According to DFT-PBE, As2CoLi2Mn(001) surface [P-4m2] (18.7 Å thick film) (remark: doubtful) has a net magnetization of 0.2 μB/atom.